Computed values

intermetallic Cu12Al (Im-3, cubic), (111)-oriented surface / DFT-r2SCAN / work function: 4.5 eV
silver scandium chloride (AgScCl4) (Cmmm, orthorhombic) / DFT-HSE06 / computed band gap: 3.2 eV
Mg4CdTeSe4 (Imm2) / r2SCAN+rVV10 / magnetic moment: 0.0 μB/atom
intermetallic Co4Ni5 (I4/mmm, tetragonal) / DFT-r2SCAN / energy of the cheapest swap of two unlike atoms: -0.02 eV
Sb2TeS2 (R3m) / DD-RSH-CAM with spin-orbit coupling / computed excess of the least direct gap over the band gap by DD-RSH-CAM: 0.07 eV
cesium titanium oxide (Cs3Ti8O16) (C2/m, monoclinic) / DFT-r2SCAN / volume: 15 Å³/atom
Zr2S (Pnma), (301) surface / r2SCAN+rVV10 / work function: 3.7 eV
GaTaF6 (P1) / DFT-HSE06 / computed band gap: 5.4 eV
intermetallic Mn2FeRh4Sn (Pmmn, orthorhombic), (100)-oriented surface / DFT-r2SCAN / surface energy: 1.9 J/m2
B7AsP6 (R3, rhombohedral) / DFT-r2SCAN / magnetic moment: 0.0 μB/atom
vanadium tungsten molybdenum oxide (V4W5Mo3O34) (P1, triclinic) / r2SCAN+rVV10 / volume: 13 Å³/atom
strontium calcium tungsten oxide (SrCa2WO6) (R3, rhombohedral) / DFT-HSE06 / volume: 14 Å³/atom
LaAg2Cd8Tl (R-3m) / DFT-r2SCAN / magnetic moment: 0.0 μB/atom
HoCuZn2O4 (P-3m1) / DFT-HSE06 / volume: 13 Å³/atom
indium molybdenum oxide (In2MoO6) (P321, trigonal) / DFT-r2SCAN / density: 6.37 g/cm³ / energy above competing phases: 53 meV/atom / cohesive energy: 4.97 eV/atom
Ag4Zn2Br7Cl (P-43m, cubic) / DFT-HSE06 / computed least direct gap: 2.73 eV
BeHfN2 (P3m1) / DFT-r2SCAN / volume: 10 Å³/atom
indium vanadium oxide (In2V2O7) (Fd-3m, cubic) / r2SCAN+U / largest atomic moment: 0.82 μB / magnetisation: 0.20 T / lead of parallel spins over the best other order: 2.9 meV per magnetic atom
Mn3(AsO4)2 (manganese(II) arsenate) (P21/c, monoclinic) / HSE06 (on a learned potential's structures, which DFT didn't relax again where its forces were small, with any size correction from that potential's own relaxations, and in HSE06's lattice) (remark: here with no correction for the supercell's size) / migration barrier for interstitial Cu along the easiest path, by HSE06: 1.14 eV
Y2SiO4S (Pbcm, orthorhombic) / DFT-HSE06 / computed least direct gap: 3.73 eV
intermetallic BaLaPdAu (Pmmn, orthorhombic) / r2SCAN+rVV10 / volume: 29 Å³/atom
Cd4SeS3 (R-3m) / DFT-HSE06 / computed band gap: 0.7 eV
aluminum vanadium oxide (AlV3O6) (R-3, rhombohedral) / DFT-r2SCAN / computed band gap: 1.1 eV
Ti2TaGe2C2 (P-3m1), (0001) surface, slab: large / DFT-r2SCAN / adsorption energy of CO by r2SCAN: -0.31 eV